First-principles data

When filled skutterudite Fe4TbP12 is calculated with r²SCAN, the shear modulus is 128 GPa and the Young's modulus is 305 GPa.
When KNb13O33 (P1) is calculated with r²SCAN, the density is 4.58 g/cm³, the energy above competing phases is 17 meV/atom and the cohesive energy is 6.66 eV/atom.
We ran r²SCAN on the (02-21) Al3CuLu2 surface (R-3m, No. 166) and found that its work function is 3.73 eV.
We ran r²SCAN on Be3TaN3 (P63/mmc) and found that its energy of formation is -1.22 eV/atom.
When the (100) lithium strontium orthosilicate surface (I-42m, No. 121) is calculated with r²SCAN, the surface energy is 1.12 J/m2.
When TaTiZrLiC2S2 (P63mc, No. 186) is calculated with r²SCAN, the volume is 13.6 Å³/atom.
When TiK2GeO5 (P4/nmm, No. 129) is calculated with r²SCAN, the electronic permittivity by r2SCAN is 3.12.
When Sc15MgGdBa15O40 (P1, No. 1) is calculated with a learned potential, on a structure that the potential relaxed and DFT didn't, the volume by a learned potential, on a structure that it relaxed and DFT didn't is 15.27 Å³ per atom, the formation energy by a learned potential, on a structure that it relaxed and DFT didn't is -3.501 eV per atom and the energy above rivals by a learned potential, on a structure that it relaxed and DFT didn't is 47 meV per atom.